Computed values

| formula | space group | system | method | remark | result |
|---|---|---|---|---|---|
| baddeleyite-type HfO2 | - | S–vacancy defect pair (S_O–Va_O), 3-fold Hf-coordinated O site (mean distance 2.08 Å) and 3-fold Hf-coordinated O site (mean distance 2.08 Å), total magnetic moment 1 μB for q = -1 and 0 μB for q = -2 | HISS | it has rearranged away from the named sites; one charge is never the lowest (negative U); such barriers missed their lab check, and real ones can be far lower | classical e⁻ capture barrier (CCD curve crossing, q_initial = -1) 0.03 eV; nonradiative electron capture barrier in the Marcus approximation, charge state -1 before capture 0.04 eV |
| 4H-SiC | P63mc | Sc on Si's site next to interstitial H, on the quasi-cubic site of Si, net spin 1 μB at charge -1 and 0 μB at charge -2, in a metastable form at charge -1 | HSE06 | one charge is never the lowest (negative U); such barriers missed their lab check, and real ones can be far lower | classical e⁻ capture barrier (CCD curve crossing, q_initial = -1) 0.34 eV; nonradiative electron capture barrier in the Marcus approximation, charge state -1 before capture 0.71 eV |
| wurtzite GaN | P63mc | P on N's site next to a vacancy of N, net spin 0 μB at charge +1 and 1 μB at charge 0, in a metastable form at charge +1 | HISS | from an extrapolated curve; such barriers missed their lab check, and real ones can be far lower | classical e⁻ capture barrier (CCD curve crossing, q_initial = +1) 0.00 eV |
| monoclinic Ga2O3 | - | Ca–vacancy defect pair (Ca_Ga–Va_O), Ga site: 6-fold O coordination, mean distance 2.00 Å, O site: 3-fold Ga coordination, mean distance 1.87 Å, net moment 1 μB (q = 0) and 0 μB (q = -1), metastable geometry for q = 0 | HISS | one charge is never the lowest (negative U); the host also self-traps holes; such barriers missed their lab check, and real ones can be far lower | ΔE_b for hole capture, q = -1 (classical, from potential energy curves along the configuration coordinate) 0.50 eV; hole capture barrier from Marcus theory (initial charge state -1) 0.29 eV |